Crystal & Symmetry & Case & Theory & Result \\
\hline
open-framework Si (Si24) & Cmcm & B on Si's site, site 8f at 0 0.03 0.09, in the growth that favours it most & r2SCAN with HSE06 band edges & ΔH$_f$ (E$_F$ = E$_{VBM}$ + E$_g$/2) 0.86 eV \\
LaIrCd & Cmcm & 193Ir Mössbauer spectrum & r²SCAN & Ir Mössbauer ΔE$_Q$ 4.11 mm/s; zz component of the Ir electric-field-gradient tensor in its principal axis system 24.2 ×10²¹ V/m²; EFG asymmetry parameter η at the Ir site 0.80 \\
MoCr$_2$Si & P4$_2$/mmc & - & r2SCAN + spin-orbit coupling & Cr orbital magnetic moment (spin quantization axis along [1 $\bar{1}$ 0]) -0.008 μ_B; Cr orbital magnetic moment (spin quantization axis along [110]) -0.005 μ_B \\
Sr$_2$CrZrO$_6$ & I4/m & - & r2SCAN + spin-orbit coupling & Cr orbital moment for magnetization along [1 0.92 0] -0.042 μ_B \\